r²SCAN predicts that an In atom (bonded to 5 O; 2.06 Å from the defect) at an O vacancy (charge +2; the missing O was bonded to 1 In, 1 Ga and 1 Zn; nearest metals In at 2.1 Å, Ga at 2.3 Å, Zn at 2.4 Å, In at 3.0 Å and In at 3.4 Å) in amorphous InGaZnO<sub>4</sub> (remark: not checked against measurements; a learned potential made the glass; without the cell's charged background, about 0.2 eV higher per unit of positive charge; with the core hole its sign may differ) has an In 1s XPS binding energy shift (initial-state approximation) referenced to the mean of all In sites in the defect-free film of 0.56 eV and an initial-state In 1s core-level shift (CLS) from the same atom's binding energy in the pristine structure of 0.09 eV.